Calculations on N₂O on acac-precovered Rh(111) (1.9 acac/nm²) (1.57 nm² cell, acac: acetylacetonate) with rev-vdW-DF2 yield a shortest bond from adsorbate N to surface Rh of 1.99 Å, a shortest bond from adsorbate O to surface Rh of 2.06 Å, a N-N bond length within the adsorbate of 1.21 Å and a N-O bond length within the adsorbate of 1.33 Å.